DFT results

When PdCuSn8 (C222) (+1.2% uniaxial strain along [100]) is calculated with MACE-MPA-0 (machine-learned potential), the E_strain is 0.492 meV per atom and the σ_uniaxial (tensile > 0) is 0.529 GPa.
When CaMgNH (I41md) (+0.75% biaxial strain in the (100) plane) is calculated with DFT (PBE), the E_strain is 0.668 meV per atom and the mean in-plane normal stress in the tension-positive convention is 1.041 GPa.
We ran MACE-MPA-0 (machine-learned potential) on L12 PtAu3 (+1% uniaxial strain along [111], other dimensions held) and found that its E_strain is 1.152 meV per atom and its σ_uniaxial (tensile > 0) is 2.090 GPa.
We ran MACE-MPA-0 (machine-learned potential) on RuNbO4 (Cmmm) (-1.2% uniaxial strain along [010]) and found that its E_strain is 1.231 meV per atom and its σ_uniaxial (tensile > 0) is -2.820 GPa.
When Zn2SeS (P3m1) (-2% uniaxial strain along [11-20]) is calculated with DFT (PBEsol), the E_strain is 2.269 meV per atom and the σ_uniaxial (tensile > 0) is -1.764 GPa.
When orthorhombic LaScO3 (Pnma) (-2.4% biaxial strain in the (001) plane) is calculated with MACE-MPA-0 (machine-learned potential), the E_strain is 12.93 meV per atom and the mean in-plane normal stress in the tension-positive convention is -6.624 GPa.
When ordered Zn0.5Cd0.5O (Cm) (+2% biaxial strain in the (010) plane, other dimensions held) is calculated with PET-OMAD-S (machine-learned potential), the E_strain is 8.673 meV per atom and the mean in-plane normal stress in the tension-positive convention is 4.855 GPa.
When α-magnesium sulfate (-1.5% biaxial strain in the (001) plane, other dimensions held) is calculated with DFT (PBEsol), the E_strain is 4.362 meV per atom and the mean in-plane normal stress in the tension-positive convention is -3.674 GPa.
When Ti2Sn3S5Se5 (P3m1) (-1.5% biaxial strain in the (0001) plane) is calculated with PBE+D3(BJ), the E_strain is 4.607 meV per atom and the mean in-plane normal stress in the tension-positive convention is -2.123 GPa.
We ran MACE-MPA-0 (machine-learned potential) on zincblende gallium arsenide (-3% biaxial strain in the (001) plane) and found that its E_strain is 12.25 meV per atom and its mean in-plane normal stress in the tension-positive convention is -2.827 GPa.
When Mg2CdZnO4 (Pm) (+3.38% shear strain between [001] and [010]) is calculated with PET-MAD-S 1.6 (machine-learned potential), the E_strain is 1.526 meV per atom and the shearing stress (τ) is 1.119 GPa.
When hexagonal CsMgCl3 (P63/mmc) (-1.5% biaxial strain in the (0001) plane) is calculated with optB88-vdW, the E_strain is 2.781 meV per atom and the mean in-plane normal stress in the tension-positive convention is -0.826 GPa.